First-principles data

* Ti2PSn (P63/mmc): PET-OMat-S (machine-learned potential) VRH shear modulus G 50.01 GPa, Hill Young's modulus EH 129.4 GPa, second-order elastic constant C11 139.9 GPa, second-order elastic constant C12 75.81 GPa, second-order elastic constant C13 85.27 GPa, second-order elastic constant C33 178.2 GPa